Calculated properties

Task: estimate the HSE06 result for the Sc_{Si}–Ga_{Si} pair in 4H-carborundum (4H polytype, charge -1, spin 1/2, on the hexagonal site of Si and the quasi-cubic site of Si, about Cs symmetry, nucleus: Sc with 4 C at 2.10 to 2.17 Å, part of the defect, 2.12 Å from the atom with the most spin) (remark: transition-metal guests' couplings missed their lab check).
Answer: principal ⁴⁵Sc hyperfine value (smallest in size) 12.9 MHz, principal ⁴⁵Sc hyperfine value (middle in size) 18.8 MHz, principal ⁴⁵Sc hyperfine value (largest in size) 115 MHz and core-polarization part of the isotropic ⁴⁵Sc hyperfine coupling -16.1 MHz

Task: estimate the HSE06 result for the Ti_{Hf}–Sc_{Hf} pair in ordered Hf0.5Zr0.5O2 (Pc) (polar orthorhombic phase, Hf and Zr in alternate (001) planes, charge 0, spin 1/2, about C1 symmetry, nucleus: Sc with 7 O at 2.10 to 2.32 Å, part of the defect, 2.16 Å from the atom with the most spin) (remark: transition-metal guests' couplings missed their lab check; a lower, rearranged state exists).
Answer: principal ⁴⁵Sc hyperfine value (smallest in size) -14.2 MHz, principal ⁴⁵Sc hyperfine value (middle in size) -14.8 MHz, principal ⁴⁵Sc hyperfine value (largest in size) -15.3 MHz and core-polarization part of the isotropic ⁴⁵Sc hyperfine coupling 1.33 MHz